Computed values

DFT (r2SCAN) predicts that Sc5Zr4Ag (P4/mmm, tetragonal) (remark: metallic, and in good metals electrons carry most of the heat) has a Pugh ratio (K/G) of 2.05, a longitudinal sound velocity of 4.89 km s⁻¹, a speed of sound (transverse waves) of 2.66 km s⁻¹, a Debye velocity of 2.96 km s⁻¹, a Debye temperature of 310 K and a minimum phonon thermal conductivity of 0.70 W/m-K.